AlScY2O6 in P21/c by DFT (r2SCAN) -> calculated density 5.12 g/cm^3, E_hull (compound itself excluded from the hull) 31 meV per atom, cohesion energy 7.02 eV per atom
Cu3LaO6 in P-3m1 by DFT (r2SCAN) -> calculated density 5.54 g/cm^3, E_hull (compound itself excluded from the hull) 92 meV per atom, cohesion energy 4.63 eV per atom
Mn3AgAsTe2 in Imm2 by r2SCAN+rVV10 -> calculated density 5.86 g/cm^3, E_hull (compound itself excluded from the hull) 101 meV per atom, cohesion energy 3.44 eV per atom
sodium nickel oxide in Pna21 by r2SCAN+U -> calculated density 3.63 g/cm^3, E_hull (compound itself excluded from the hull) 164 meV per atom; vs observed: NaNiO2 (monoclinic low-temperature form, C2/m): density 4.72 g/cm³
GeV2Se5 in P-1 by r2SCAN+rVV10 -> calculated density 5.39 g/cm^3, E_hull (compound itself excluded from the hull) 43 meV per atom, cohesion energy 4.13 eV per atom, DOS(E_F) 0.17 per eV per atom
KSbO3-type Ir3La3O11 by DFT (r2SCAN) -> calculated density 9.06 g/cm^3, E_hull (compound itself excluded from the hull) -14 meV per atom, cohesion energy 5.99 eV per atom, DOS(E_F) 0.24 per eV per atom
Ag2TeO2 in P321 by r2SCAN+rVV10 -> calculated density 6.28 g/cm^3, E_hull (compound itself excluded from the hull) 222 meV per atom, cohesion energy 3.36 eV per atom
BiY3O6 in P1 by r2SCAN+rVV10 -> calculated density 6.17 g/cm^3, E_hull (compound itself excluded from the hull) 38 meV per atom, cohesion energy 6.52 eV per atom
Na2Be2Ni7ScAl12O36 in P1 by DFT (r2SCAN) -> calculated density 4.33 g/cm^3, E_hull (compound itself excluded from the hull) 38 meV per atom, cohesion energy 5.62 eV per atom
CoNiYO4 in I-4m2 by r2SCAN+U -> calculated density 5.46 g/cm^3, E_hull (compound itself excluded from the hull) 230 meV per atom
BeTh2Si in Pmmm by DFT (r2SCAN) -> calculated density 9.08 g/cm^3, E_hull (compound itself excluded from the hull) 67 meV per atom, cohesion energy 5.54 eV per atom, DOS(E_F) 0.66 per eV per atom
Re2Ta3C3 in I4/mmm by DFT (r2SCAN) -> calculated density 16.35 g/cm^3, E_hull (compound itself excluded from the hull) -52 meV per atom, cohesion energy 8.29 eV per atom, DOS(E_F) 0.23 per eV per atom
SnBiCl5 in Pca21 by r2SCAN+rVV10 -> calculated density 4.52 g/cm^3, E_hull (compound itself excluded from the hull) 9 meV per atom, cohesion energy 3.01 eV per atom
CuNi3 in I4/mmm by DFT (r2SCAN) -> calculated density 9.29 g/cm^3, E_hull (compound itself excluded from the hull) 41 meV per atom, cohesion energy 4.42 eV per atom, DOS(E_F) 0.84 per eV per atom
TaAgS3 in Cmcm by DFT (r2SCAN) -> calculated density 6.85 g/cm^3, E_hull (compound itself excluded from the hull) -2 meV per atom, DOS(E_F) 0.01 per eV per atom; vs observed: TaAgS3 (phase not stated): density 6.82 g/cm³ (orthorhombic, layered)
Ni2Fe3Th in P6/mmm by DFT (r2SCAN) -> calculated density 9.63 g/cm^3, E_hull (compound itself excluded from the hull) 90 meV per atom, cohesion energy 4.99 eV per atom, DOS(E_F) 0.83 per eV per atom